First-principles data

At the r²SCAN level, tetragonal Hf-Ir-Ga compound Hf2IrGa2 [P4/mnc] shows a DOS(E_F) of 0.13 per eV per atom.

At the r²SCAN level, tetragonal W-Ni-Cu compound WNi14Cu [P4/mmm] shows a formation energy of 0.03 eV atom⁻¹.

At the r²SCAN+U+rVV10 level, triclinic TlPbMnCl6 (thallium lead manganese chloride) [P1] shows an absolute difference between majority- and minority-spin VBM energies of 0.21 eV and an energy separation between the spin-up and spin-down conduction band minima of 2.40 eV.

At the r²SCAN level, orthorhombic Ru-Ir-Ga compound RuIr2Ga3 [Cmmm] shows an interband contribution to ε_2 at 0.5 eV of 29, an interband contribution to ε_2 at 0.75 eV of 16, an interband contribution to ε_2 at 1 eV of 11, an interband contribution to ε_2 at 1.25 eV of 11, an interband contribution to ε_2 at 1.5 eV of 12 and an interband contribution to ε_2 at 2 eV of 13.